Task: estimate the r²SCAN+rVV10//rev-vdW-DF2 result for the CH3C(O)2CHC(CH2)O* + O* → CH3C(O)2CC(CH2)O* + OH* step on the (111) surface of Mo (remark: the same calculation in rev-vdW-DF2 missed its lab check).
Answer: transition-state energy relative to the separately adsorbed reactants 1.68 eV

Q: What does rev-vdW-DF2 give for the reaction Ru(EtCp)(dmpd)* + O* → Ru(CH3C(CH2)CHC(CH2)CH2)(EtCp)* + OH* on Ru(10-15) precovered with 5.9 O per nm² (1.69 nm² cell, dmpd: 2,4-dimethylpentadienyl) (remark: this method missed its lab check on clean surfaces' barriers; the layer rearranges into a higher form than its reference, and a lower one may exist; the barrier may be far too high, as the path may not begin at the reactant's lowest pose; the search may have missed a lower arrangement of the layer)?
A: The transition-state energy relative to the separately adsorbed reactants is 2.25 eV.

Task: estimate the RPBE//rev-vdW-DF2 result for the reaction Rh(MeCp)(chd)* + H* → Rh(chd)* + MeCpH* on Rh(100) (MeCpH: 1-methylcyclopentadiene, chd: 1,3-cyclohexadiene) (remark: an adsorbed state has a lower form, perhaps behind a barrier; the path may rise further; only an estimate, as no saddle converged).
Answer: transition-state energy relative to the separately adsorbed reactants 0.27 eV

Q: What does r²SCAN+rVV10//rev-vdW-DF2 give for the reaction Ir(EtCp)(chd)* + O* → Ir(cyclo[C(CHCH3)CHCHCHCH])(chd)* + OH* on Ir(111) precovered with 7.4 O per nm² (1.61 nm² cell, chd: 1,3-cyclohexadiene) (remark: the same calculation in rev-vdW-DF2 missed its lab check on clean surfaces' barriers; includes a transfer of charge that depends on the cell, and is probably overstated; an adsorbed state may be short-lived)?
A: The transition-state energy relative to the separately adsorbed reactants is 1.06 eV.

Q: What does RPBE//rev-vdW-DF2 give for the reaction ZrCp2Cl2* + Al(CH3)2* → ZrCp2Cl* + Al(CH3)2Cl* on Al-terminated D023-ZrAl3(110) (remark: only an estimate, as no saddle converged)?
A: The transition-state energy relative to the separately adsorbed reactants is 0.71 eV.